DFT results

r2SCAN+rVV10 predicts that Cd2SnAs4 (Pnma, #62) has a first-neighbor distance r(As–As) of 2.44 Å, a nearest-neighbour bond length d(Sn–As) of 2.61 Å and a nearest-neighbour bond length d(Cd–As) of 2.67 Å.